Compound; Space group; Case; Functional; Remark; Surface energy [J/m2]; experiment
Au1 Se2 Tl1; No. 119; (100) facet, 3.7-Å-thick slab; DFT (LDA); doubtful: it includes the strain energy of another functional's geometry; 0.35; -
Ga1 Mn1 Ni2; No. 139; (100) facet, 5.6-Å-thick slab; DFT (r2SCAN); doubtful: it includes the strain energy of another functional's geometry; 1.93; -
wurtzite AlN; P63mc; (10-10) surface, 21.4 Å film; SevenNet-0 (machine-learned potential); -; 2.08; -
Co1 Mn1 P2; No. 31; (010) facet, 5.1-Å-thick slab; DFT-PBEsol; doubtful; 3.08; -
Te-I; -; (0001) facet, 11.9-Å-thick slab; DFT-PBE; doubtful: it includes the strain energy of another functional's geometry; 0.21; -
Rb5Sr2Bi3; I4/mmm; (100) surface, 11.7 Å film; DFT-PBEsol; -; 0.29; -
Ge1 O4 Si1; No. 65; (010) facet, 6.1-Å-thick slab; optB88-vdW; doubtful: it includes the strain energy of another functional's geometry; 1.08; -
lautite (CuAsS); -; (010) facet, 5.6-Å-thick slab; DFT-PBEsol; -; 0.49; -
MnP-type PtSi; -; (001) facet, 5.9-Å-thick slab; rev-vdW-DF2; doubtful: it includes the strain energy of another functional's geometry; 1.79; -
Ag2 Au3 In3 Pd4; No. 44; (010) facet, 6.3-Å-thick slab; DFT (r2SCAN); doubtful: it includes the strain energy of another functional's geometry; 1.12; -
Ga1 P1; No. 166; (11-20) facet, 5.8-Å-thick slab; PET-OMAD-S (machine-learned potential); -; 0.90; Ga1 P1 (F-43m): surface energy 1.5 J/m² (single crystal, (110) face, indentation bend fracture)
Al2 As3 Ga2 P1; No. 160; (11-20) facet, 3.9-Å-thick slab; r2SCAN+rVV10; doubtful: it includes the strain energy of another functional's geometry; 0.77; -